DFT results

breyite (CaSiO3), at a temperature of 600 K by r2SCAN → cubic anharmonicity of the forces at classical thermal amplitudes as a percentage of the harmonic term 20, percent 4-phonon contribution to τ⁻¹ of heat-carrying phonons 13, percentage contribution of tunneling to thermal conductivity 38